Simulation summary

| Compound | Space group | Method | Mean wavenumber of the polar vibrational modes [cm-1] |
|---|---|---|---|
| Gd2SiO5 | P21/c | derived from displacements and Berry phases for the dielectric response (r2SCAN) | 176 |
| tetragonal gadolinium molybdenum oxide Gd2Mo2O7 | I41/a | derived from displacements and Berry phases for the dielectric response (r2SCAN+U) | 106 |
| trigonal gadolinium titanium tantalum oxide GdTiTaO6 | P312 | derived from displacements and Berry phases for the dielectric response (r2SCAN+U) | 189 |
| orthorhombic calcium gadolinium oxide CaGd2O4 | Pnma | derived from displacements and Berry phases for the dielectric response (r2SCAN) | 134 |
| rhombohedral gadolinium tungsten oxide Gd6WO12 | R-3 | derived from displacements and Berry phases for the dielectric response (r2SCAN) | 169 |
| orthorhombic strontium gadolinium oxide SrGd2O4 | Pnma | derived from displacements and Berry phases for the dielectric response (r2SCAN) | 115 |
| monoclinic magnesium nickel oxide Mg5NiO6 | C2/m | derived from displacements and Berry phases for the dielectric response (r2SCAN) | 404 |
| monoclinic KBaGdMo3O12 | Cc | derived from displacements and Berry phases for the dielectric response (r2SCAN+U) | 130 |
| rhombohedral lithium vanadium oxide LiV3O6 | R3 | derived from displacements and Berry phases for the dielectric response (r2SCAN+U) | 297 |
| CdNiP2O7 | C2 | derived from displacements and Berry phases for the dielectric response (r2SCAN+U) | 102 |
| monoclinic copper molybdenum oxide Cu2MoO5 | C2/m | derived from displacements and Berry phases for the dielectric response (r2SCAN) | 136 |
| rhombohedral magnesium nickel oxide MgNi4O8 | R-3m | derived from displacements and Berry phases for the dielectric response (r2SCAN+U) | 432 |
| Ni2Co(PO4)2 | P21/c | derived from displacements and Berry phases for the dielectric response (r2SCAN+U) | 325 |
| rhombohedral lanthanum molybdenum oxide La3MoO6 | R-3 | derived from displacements and Berry phases for the dielectric response (r2SCAN+U) | 244 |
| Eu2SiO4 | P21/c | derived from displacements and Berry phases for the dielectric response (r2SCAN) | 155 |
| tetragonal CrTiSbO6 | P42nm | derived from displacements and Berry phases for the dielectric response (r2SCAN+U) | 330 |
| triclinic KNa2BaFeTi3Si4O18 | P1 | derived from displacements and Berry phases for the dielectric response (r2SCAN+U) | 210 |
| rhombohedral strontium nickel oxide SrNi4O8 | R-3m | derived from displacements and Berry phases for the dielectric response (r2SCAN+U) | 172 |